Computed values

Crystal & Space group & Functional & Vibrationally corrected r²SCAN volume at 300 K [Å³ per atom] \\
\hline
cubic Sn$_{4}$LiSe$_{8}$ & F$\bar{4}$3m, No. 216 & r2SCAN+rVV10, at 300 K with vibrations & 26.04 \\